## LaMoO$_{4}$ (No. 15), compare: mixture
RPBE against the same mixture relaxed again results
E$_{RPBE}$(compound) − E$_{RPBE}$(competing-phase mixture): -17 meV/atom

## X2-Sc$_{2}$SiO$_{5}$, compare: mixture
RPBE against the same mixture relaxed again results
E$_{RPBE}$(compound) − E$_{RPBE}$(competing-phase mixture): 7 meV/atom